DFT results

According to DFT-LDA, a sheet of VPt3S2Se6 [Pm] (1 layer) (remark: doubtful: it includes the strain energy of another functional's geometry) has a formation energy of -0.34 eV per atom.
According to SOGGA, ordered LaLuTeSe$_{0.5}$S$_{0.5}$ [P2/m] has a formation energy of -1.59 eV per atom.
At the r2SCAN meta-GGA level, Ni$_{8}$Pt$_{2}$FeMn$_{5}$ [P$\bar{1}$] (remark: doubtful) shows a formation energy of -0.25 eV per atom.
At the SevenNet-l3i5 (machine-learned potential) level, ordered Hf$_{0.5}$Ti$_{0.5}$PtSe$_{3}$Te [P1] (remark: doubtful: it includes the strain energy of another functional's geometry) shows a formation energy of -0.71 eV per atom.
According to r2SCAN meta-GGA, Ag$_{3}$PS$_{3}$ [R3c] has a formation energy of -0.17 eV per atom.
At the DFT (PBEsol) level, CsGeSbBr$_{6}$ [P312] shows a formation energy of -1.02 eV per atom.
At the DFT (PBEsol) level, SnPb$_{2}$TeSe$_{2}$ [Cm] shows a formation energy of -0.44 eV per atom.
At the r2SCAN meta-GGA level, W$_{2}$Ta [C2/m] shows a formation energy of -0.09 eV per atom.
At the rev-vdW-DF2 level, ZrTe$_{5}$ [Cmcm] shows a formation energy of -0.48 eV per atom.
At the vdW-DF3-opt1 level, Ga$_{4}$InNAs$_{4}$ [Cm] (remark: doubtful: it includes the strain energy of another functional's geometry) shows a formation energy of -0.20 eV per atom.
According to MACE-MPA-0 (machine-learned potential), ordered Ba$_{0.5}$Sr$_{0.5}$SnZnSb$_{2}$ [Cm] has a formation energy of -0.41 eV per atom.
At the HSE06 hybrid DFT level, a 2D sheet of AuSb$_{2}$S$_{2}$ [P2$_{1}$/m] (1L) (remark: doubtful: it includes the strain energy of another functional's geometry) shows a formation energy of -0.02 eV per atom.
According to DFT (PBEsol), Sc4Pd2AuGa [R-3m] has a formation energy of -0.82 eV per atom.
At the SevenNet-l3i5 (machine-learned potential) level, RuNb$_{2}$Ta$_{2}$ [I4/mmm] shows a formation energy of -0.21 eV per atom.
According to r2SCAN meta-GGA, Ga$_{3}$CrTi$_{4}$ [I4/mmm] has a formation energy of -0.37 eV per atom.
At the r2SCAN meta-GGA level, AlCo$_{2}$Ti$_{2}$ [P4/mbm] shows a formation energy of -0.37 eV per atom.
According to DFT (PBEsol), BaMgAu2Zn [C2] has a formation energy of -0.54 eV per atom.
At the PET-OMat-S (machine-learned potential) level, CoLa$_{4}$Te$_{2}$ [I4/mmm] shows a formation energy of -0.85 eV per atom.
At the DFT-LDA level, CoSe$_{2}$ [Fd$\bar{3}$m] (remark: doubtful: it includes the strain energy of another functional's geometry) shows a formation energy of -0.33 eV per atom. In experiments on CoSe2 (Pa-3), the formation enthalpy is -105.5 kJ/mol (298.15 K, selected mean of calorimetric and electrochemical cell values).
At the r2SCAN meta-GGA level, V$_{2}$Mg$_{3}$O$_{8}$ [Cmce] (remark: doubtful: it includes the strain energy of another functional's geometry) shows a formation energy of -2.88 eV per atom.
According to r²SCAN+rVV10, Fe5Ir [P4/mmm] has a formation energy of -0.09 eV per atom.
According to r2SCAN meta-GGA, ordered Cs$_{2}$AgP$_{0.5}$As$_{0.5}$ [Amm2] has a formation energy of -0.45 eV per atom.
At the AM05 level, NbV$_{2}$TiO$_{8}$ [Pm] (remark: doubtful: it includes the strain energy of another functional's geometry) shows a formation energy of -2.51 eV per atom.
According to HSE06 hybrid DFT, Ru$_{2}$BaO$_{6}$ [Pbam] (remark: doubtful: it includes the strain energy of another functional's geometry) has a formation energy of -1.23 eV per atom.